An O atom (bonded to 1 In, 1 Ga and 1 Zn; 2.80 Å from the defect) at an O vacancy (charge 0; the missing O was bonded to 1 In, 1 Ga and 2 Zn; nearest metals In at 1.7 Å, Zn at 1.9 Å, Zn at 2.1 Å, Ga at 2.6 Å and In at 3.3 Å) in amorphous InGaZnO4 (a-InGaZnO4) was studied in HSE06 on r2SCAN geometries (remark: such values missed their lab check; a learned potential made the glass), where its ¹⁷O NMR quadrupolar coupling parameter C_Q equals 5.49 MHz.